Simulation summary

r2SCAN meta-GGA gives triclinic C6H2O2N2Cl2 [P-1] an E_g (r2SCAN, no SOC) of 1.85 eV.